Computed values

crystal	symmetry	case	method	E_vac − EF [eV]
tetragonal Ag2CuSbTe4	I-42m	(100)-oriented surface, 15.5 Å film	DFT-PBEsol	4.85
hexagonal Nb2IrCo3	P6_3/mmc	(10-10)-oriented surface, 12.3 Å film	DFT (LDA)	4.19
tetragonal Au2AgIn	I-4m2	(100)-oriented surface, 10.2 Å film	hybrid DFT (HSE06)	4.36
orthorhombic CaMg5Cu2	Immm	(010)-oriented surface, 4.1 Å film	HSEsol	3.14
Ba4SrAu	P21/m	(110) surface, 10.6 Å film	DFT-PBEsol	2.43
PtAg2	P2/m	(100) surface, 20.8 Å film	r2SCAN+SOC	4.76
FeCo3Pd3	Imm2	(010) surface, 8.9 Å film	hybrid DFT (HSE06)	4.34
YIr4Ga6	-	thin (001)-oriented layer, about 9 Å thick (on the ordered crystal's own axes), with Al for the outermost Ga	DFT (LDA)	4.63